HSE06 + spin-orbit coupling gives n-type carriers in Li2SiF6 (space group No. 150) a thermopower S with 1e+18 carriers/cm³ at 900 K of -585 μV K⁻¹, a thermopower S with 1e+19 carriers/cm³ at 900 K of -388 μV K⁻¹ and a thermopower S with 1e+20 carriers/cm³ at 900 K of -200 μV K⁻¹. When VBiO4 (phase not stated) is measured, the refractive index is 2.45 (at 670 nm, mean index). HSE06 predicts that tetragonal scheelite VBiO4 (space group No. 88) has a clamped-ion dielectric permittivity ε(∞) of 5.97, a refractive index of 2.44, a birefringence of 0.172, a sub-bandgap reflectance of 0.176 and an electronic polarizability of 11.3 Å³ per formula unit.